DFT results

In the lab, CuAlSnSe4 (tetragonal) shows a band gap of 1.9 eV. According to DD-RSH-CAM, copper aluminum tin selenide (CuAlSnSe$_4$) (I$\bar{4}$, #82) has a theoretical band-gap energy of 2.1 eV.
According to LDA, Na2PbZnF6 (Fm-3m) has an E$_f$ of -2.4 eV per atom.
According to PET-MAD-S 1.6 (machine-learned potential), the Ti-Ir-Rh-In compound Ti$_3$IrRhIn$_3$ (P$\bar{6}$, #174) has a modulus of rigidity (Hill average) of 60.49 GPa, a modulus of elasticity (Hill average) of 157.2 GPa, a C11 of 211.3 GPa, a C12 of 98.43 GPa, a C13 of 89.43 GPa and a C33 of 199.4 GPa.
At the HSE06+BSE level, magnesium zinc oxide (Mg$_3$ZnO$_4$) (P$\bar{4}$3m, #215) (pressure: 4 GPa) shows a real part of the complex refractive index at 589 nm with excitonic effects of 1.876.